We ran r²SCAN on polar orthorhombic (Pca21) ZrO2 with Zn on 6.25% of the cation sites and W on 6.25% of the cation sites (stress-free, one quasi-random Zr28Zn2W2O64 cell, uniform polarization reversal with the polar and spacer layers swapping roles) (remark: not checked against measurements) and found that its end-point energy difference of the switching path (final minus initial) at fixed dopant arrangement is 7.2 meV per formula unit and its spontaneous polarization Ps (half the switched charge along c) is 47.5 μC cm⁻².
When polar orthorhombic (Pca21) HfO2 with N on 1.56% of the anion sites and F on 1.56% of the anion sites (stress-free, Hf32O62NF cell, uniform polarization reversal with the polar and spacer layers swapping roles) is calculated with r²SCAN (remark: not checked against measurements), the end-point energy difference of the switching path (final minus initial) at fixed dopant arrangement is 25.9 meV per formula unit and the spontaneous polarization Ps (half the switched charge along c) is 51.1 μC cm⁻².
We ran PBEsol on the polar Pca2₁ phase of Hf0.5Zr0.5O2 with 3.12 cat.% Sr and compensating vacancies on 1.56% of O sites ((111) epitaxial film, biaxial strain of +2%, alloy modelled by one Zr16Hf15SrO63 SQS, spatially uniform switching where the spacer layers turn polar and the polar layers turn into spacers) (remark: not checked against measurements) and found that its end-point energy difference of the switching path (final minus initial) at fixed dopant arrangement is 11.2 meV per formula unit and its spontaneous polarization Ps (half the switched charge along c) is 45.4 μC cm⁻².
We ran r²SCAN on Pca2₁ HfO2 with Si on 3.12% and Sn on 3.12% of the cation sites (stress-free, one SQS (Hf30SiSnO64), homogeneous switching, polar layers become spacers and spacers become polar) (remark: not checked against measurements) and found that its end-point energy difference of the switching path (final minus initial) at fixed dopant arrangement is 1.7 meV per formula unit and its spontaneous polarization Ps (half the switched charge along c) is 44.5 μC cm⁻².
When polar orthorhombic (Pca21) Hf0.5Zr0.5O2 with S on 6.25% of the anion sites (fully relaxed, one Hf16Zr16O60S4 SQS, uniform switching through the tetragonal P4_2/nmc structure) is calculated with r²SCAN+rVV10 (remark: not checked against measurements; the tetragonal structure is no minimum here, so the path may pass by others), the end-point energy difference of the switching path (final minus initial) at fixed dopant arrangement is 0.1 meV per formula unit and the spontaneous polarization Ps (half the switched charge along c) is 65.8 μC cm⁻².
When the polar Pca2₁ phase of HfO2 with 6.25 cat.% Mg and compensating vacancies on 3.12% of O sites ((111) epitaxial film, biaxial strain of 0%, alloy modelled by one Hf30Mg2O62 SQS, spatially uniform switching where the spacer layers turn polar and the polar layers turn into spacers) is calculated with r²SCAN+rVV10 (remark: not checked against measurements), the end-point energy difference of the switching path (final minus initial) at fixed dopant arrangement is 37.5 meV per formula unit, the spontaneous polarization Ps (half the switched charge along c) is 46.5 μC cm⁻² and the out-of-plane component of the spontaneous polarization (Ps) is 27.1 μC cm⁻².
We ran PBEsol on cation–anion codoped Pca2₁ HfO2 (Y on 3.12% of cation sites, H on 1.56% of anion sites) (stress-free, one SQS (Hf31YO63H), homogeneous switching, polar layers become spacers and spacers become polar) (remark: not checked against measurements) and found that its end-point energy difference of the switching path (final minus initial) at fixed dopant arrangement is 10.3 meV per formula unit and its spontaneous polarization Ps (half the switched charge along c) is 52.9 μC cm⁻².
We ran PBEsol on cation–anion codoped Pca2₁ HfO2 (Al on 6.25% of cation sites, H on 3.12% of anion sites) (stress-free, one SQS (Hf30Al2O62H2), homogeneous switching, polar layers become spacers and spacers become polar) (remark: not checked against measurements) and found that its end-point energy difference of the switching path (final minus initial) at fixed dopant arrangement is 33.9 meV per formula unit and its spontaneous polarization Ps (half the switched charge along c) is 48.3 μC cm⁻².
We ran r²SCAN+rVV10 on ferroelectric Pca21-phase Hf0.75Zr0.25O2 with uncompensated V_O (6.25% of O sites) (stress-free, one SQS (Hf24Zr8O60), homogeneous switching, polar layers become spacers and spacers become polar) (remark: not checked against measurements; an electronic state is unsure; a structure wasn't relaxed in its final electronic state) and found that its end-point energy difference of the switching path (final minus initial) at fixed dopant arrangement is 20.7 meV per formula unit.
When the polar Pca2₁ phase of HfO2 with 6.25 cat.% La and compensating vacancies on 1.56% of O sites ((111) epitaxial film, biaxial strain of +1%, alloy modelled by one Hf30La2O63 SQS, spatially uniform switching where the spacer layers turn polar and the polar layers turn into spacers) is calculated with PBEsol (remark: not checked against measurements), the end-point energy difference of the switching path (final minus initial) at fixed dopant arrangement is 22.2 meV per formula unit and the spontaneous polarization Ps (half the switched charge along c) is 42.5 μC cm⁻².
When Pca2₁ Hf0.5Zr0.5O2 with Ba on 6.25% and W on 6.25% of the cation sites (stress-free, one SQS (Hf14Zr14Ba2W2O64), homogeneous switching, polar layers become spacers and spacers become polar) is calculated with r²SCAN (remark: not checked against measurements), the end-point energy difference of the switching path (final minus initial) at fixed dopant arrangement is -7.5 meV per formula unit and the spontaneous polarization Ps (half the switched charge along c) is 44.8 μC cm⁻².
We ran LDA on ferroelectric Pca21-phase HfO2 with uncompensated V_O (3.12% of O sites) (biaxially strained (+2%) (111) film, Hf32O62 cell, single-domain reversal with the polar and non-polar spacer layers swapping roles) (remark: not checked against measurements) and found that its end-point energy difference of the switching path (final minus initial) at fixed dopant arrangement is 14.3 meV per formula unit and its spontaneous polarization Ps (half the switched charge along c) is 53.0 μC cm⁻².